First-principles data

TiMg$_{2}$SiO$_{6}$ (space group R3, no. 146), -1.6% (10$\bar{1}$0) biaxial strain
functional: DFT-LDA
mean electron mass: 2.10 m_e

LaBa$_{2}$AsO$_{6}$ (space group Fm$\bar{3}$m, no. 225)
functional: DFT-LDA
mean electron mass: 0.54 m_e